Computed values

| crystal | theory | result |
|---|---|---|
| F-43m SiC(110)/Pnnm RuSb2(110) heterostructure | r2SCAN+rVV10 with HSE06 band edges | valence-band offset (SiC minus RuSb2) -1.29 eV; conduction-band offset (SiC minus RuSb2) 0.42 eV |
| P-43m Cu3VS4(110)/R-3 MgPdF6(01-12) heterostructure | r2SCAN+rVV10 with HSE06 band edges | valence-band offset (Cu3VS4 minus MgPdF6) 3.01 eV; conduction-band offset (Cu3VS4 minus MgPdF6) 0.78 eV |